Computed values

compound  symmetry  system  theory  calculated bandgap energy [eV]
Al2RhTi  I4/mmm  at 4.5 GPa  HSE06  0.0
LiKTe  P4/nmm  -  HSE06  3.3